1. NiPt2Zn in P4/mmm: DFT-LDA DOS within ~0.2 eV of E_F 1.060 states/eV per atom, ⟨v_F⟩ 3.322 10⁵ m/s, largest local magnetic moment (spin contribution) 0.000 μB